{"compound": "MnRuIrGa", "space_group": "R3m", "system": "neutral Mn vacancy, 32-atom supercell", "method": "DFT-PBEsol", "mean density of states in a window of roughly ±0.4 eV centred on E_F [states/eV per atom]": 0.561, "near-E_F spin polarization [%]": 9.17, "cell spin magnetic moment [μB]": 2.912, "largest single-site spin moment (m_max) [μB]": 2.857}
{"compound": "ScNb2Si2", "space_group": "P4/mbm", "system": "neutral Nb antisite on the Sc site, 30-atom supercell", "method": "rMS-RPBEl", "remark": "doubtful", "mean density of states in a window of roughly ±0.4 eV centred on E_F [states/eV per atom]": 0.415}
{"compound": "Sr2PtZn3Ge4", "space_group": "P-4m2", "system": "neutral Ge vacancy (site 1 of 3), 30-atom supercell", "method": "DFT-PBEsol", "mean density of states in a window of roughly ±0.4 eV centred on E_F [states/eV per atom]": 0.340}
{"compound": "B20 nickel monosilicide", "space_group": "P2_13", "system": "substitutional In impurity at the Ni site, sublattice concentration 1/16", "method": "DFT-PBEsol", "mean density of states in a window of roughly ±0.4 eV centred on E_F [states/eV per atom]": 0.357}
{"compound": "Hf2MoPtSi2", "space_group": "Pmc21", "system": "Ga substituting for Si (site 1 of 2), 1 in 8", "method": "DFT-HSE06", "mean density of states in a window of roughly ±0.4 eV centred on E_F [states/eV per atom]": 0.448}
{"compound": "Pd9CuSn2", "space_group": "P4/mmm", "method": "DFT-HSE06", "mean density of states in a window of roughly ±0.4 eV centred on E_F [states/eV per atom]": 0.539}
{"compound": "Y6C3Se2", "space_group": "C2/m", "system": "neutral B interstitial, 33-atom cell", "method": "DFT-r2SCAN", "mean density of states in a window of roughly ±0.4 eV centred on E_F [states/eV per atom]": 0.393}
{"compound": "Sr2Pd6Ga", "space_group": "C2/m", "method": "HISS", "mean density of states in a window of roughly ±0.4 eV centred on E_F [states/eV per atom]": 0.233}
{"compound": "Y2IrNi3Ga4", "space_group": "P-4m2", "system": "neutral Ga antisite on the Y site, 30-atom supercell", "method": "MVS", "mean density of states in a window of roughly ±0.4 eV centred on E_F [states/eV per atom]": 0.482}
{"compound": "CrSi2-type tantalum digermanide", "system": "substitutional Na impurity at the Ta site, Na doping level: 11.1%", "method": "DFT-HSE06", "mean density of states in a window of roughly ±0.4 eV centred on E_F [states/eV per atom]": 0.256}
{"compound": "Ca2Pt3AuGe4", "space_group": "P-4m2", "system": "neutral Au interstitial, 30-atom supercell", "method": "r²SCAN+SOC", "mean density of states in a window of roughly ±0.4 eV centred on E_F [states/eV per atom]": 0.383}
{"compound": "Y2CoAl", "space_group": "P4/mmm", "system": "Zn substituting for Al, 1 in 8", "method": "DFT-r2SCAN", "mean density of states in a window of roughly ±0.4 eV centred on E_F [states/eV per atom]": 0.495, "near-E_F spin polarization [%]": 15.42, "largest single-site spin moment (m_max) [μB]": 1.582}
{"compound": "Lu2Ni2In", "space_group": "P4/mbm", "system": "substitutional Ga impurity at the In site, sublattice concentration 1/6", "method": "DFT-PBEsol", "mean density of states in a window of roughly ±0.4 eV centred on E_F [states/eV per atom]": 0.680}
{"compound": "YTa2N4", "space_group": "Cmcm", "method": "BLYP", "mean density of states in a window of roughly ±0.4 eV centred on E_F [states/eV per atom]": 0.166}
{"compound": "Ag2P2O7", "space_group": "C2/m", "system": "neutral O vacancy (site 2 of 3), 33-atom supercell", "method": "BLYP", "mean density of states in a window of roughly ±0.4 eV centred on E_F [states/eV per atom]": 0.302}
{"compound": "ordered ScTe0.5S0.5", "space_group": "P6_3/mmc", "method": "v2-sregTM", "mean density of states in a window of roughly ±0.4 eV centred on E_F [states/eV per atom]": 0.410}